r2SCAN gives Ba2Zn7F18 [P-1] an electron effective mass along a direction 26° from [100] of 0.49 m0, an effective mass of electrons (14° from the normal to the a–c plane) of 0.50 m0 and an electron effective mass along a direction 32° from [001] of 0.52 m0.